Calculated properties

When fluorite-type SrCl₂ is calculated with DFT (PBE), the static dielectric constant is 9. Measurements on it find a static permittivity of 9.2 (at 3.75 MHz).